1. LiCu$_2$Zn (space group P4/mmm, no. 123): DFT-PBE compression modulus 83 GPa
2. copper indium disulfide (space group P6$_3$/mmc, no. 194): SevenNet-l3i5 (machine-learned potential) compression modulus 54 GPa [measured: CuInS2 (chalcopyrite, I-42d): bulk modulus 71.1 GPa]
3. TaWMo2P4 (space group Pmm2): MACE-MPA-0 (machine-learned potential) compression modulus 243 GPa
4. TiNbRh4Al2 (space group Pmm2): PET-OMat-S (machine-learned potential) compression modulus 175 GPa